Calculated properties

* 4H-SiC (P63mc), P on Si's site next to a vacancy of Si, 4H polytype, charge -2, spin 1/2, on the hexagonal site of Si and the quasi-cubic site of Si, about C1 symmetry, nucleus: C with 4 Si at 1.88 to 1.90 Å, 2.92 Å from the atom with the most spin: DD-PBE0 on HSE06 geometries isotropic ¹³C hyperfine coupling a 14.5 MHz, axial ¹³C hyperfine coupling b (A∥ = a + 2b) 5.77 MHz, net spin on the atom (in its Voronoi cell) 0.049 electrons
* diamond (C), Mg on a lattice site, charge +1, spin 3/2, about Td symmetry, nucleus: C with 4 C at 1.49 to 1.55 Å, 1.49 Å from the atom with the most spin, mean of 12 alike: PBEsol on HSE06 geometries isotropic ¹³C hyperfine coupling a -3.77 MHz, axial ¹³C hyperfine coupling b (A∥ = a + 2b) 0.98 MHz, net spin on the atom (in its Voronoi cell) 0.018 electrons